DFT results

C on Ga's site with added H near the interface of Si3N4 on the polar faces of GaN, 0.5 Å into the GaN from interface 1, the Ga face, (0001), of GaN against Si3N4 by r2SCAN (remark: one site in one model; this method missed its lab check) => N-H bond length (charge state +2) 1.010 Å, harmonic N-H stretch wavenumber (charge state +2) 3555 cm-1, anharmonic N-H stretch wavenumber (charge state +2) 3399 cm-1, harmonic N-D stretch wavenumber (charge state +2) 2598 cm-1, anharmonic N-D stretch wavenumber (charge state +2) 2514 cm-1
O vacancy with added NH near the interface of SiO2 on Si(001) (model 2), 0.2 Å into the amorphous SiO2 from interface 1 by r2SCAN (remark: one site in one model; this method missed its lab check) => N-H bond length (charge state 0) 1.015 Å, harmonic N-H stretch wavenumber (charge state 0) 3510 cm-1, anharmonic N-H stretch wavenumber (charge state 0) 3365 cm-1, harmonic N-D stretch wavenumber (charge state 0) 2565 cm-1, anharmonic N-D stretch wavenumber (charge state 0) 2487 cm-1
interfacial N dangling bond backed by two Si and one Al, with H added, in Si3N4 on the polar faces of Al0.25Ga0.75N, 1.1 Å into the amorphous Si3N4 from interface 1, the metal face, (0001), of Al0.25Ga0.75N against Si3N4 by r2SCAN (remark: one site in one model; this method missed its lab check) => N-H bond length (charge state 0) 1.034 Å, harmonic N-H stretch wavenumber (charge state 0) 3246 cm-1, anharmonic N-H stretch wavenumber (charge state 0) 3075 cm-1, harmonic N-D stretch wavenumber (charge state 0) 2372 cm-1, anharmonic N-D stretch wavenumber (charge state 0) 2280 cm-1